ScAuZn11 (C2/m)
functional: r2SCAN meta-GGA
Zn–Zn nearest-neighbor distance: 2.51 Å
minimum Au–Zn interatomic distance: 2.56 Å
minimum Sc–Zn interatomic distance: 3.09 Å

trigonal Mo₂PuKO₈ (P3̄m1)
functional: r2SCAN+U
main component Vzz of the EFG tensor at K: -2.38 ×10²¹ V/m²
asymmetry parameter η of the K EFG tensor: 0.00
K quadrupolar coupling magnitude: 3.46 MHz
highest zero-field quadrupole resonance frequency of the K nuclei: 1.73 MHz
main component Vzz of the EFG tensor at Mo: -0.018 ×10²¹ V/m²
asymmetry parameter η of the Mo EFG tensor: 0.31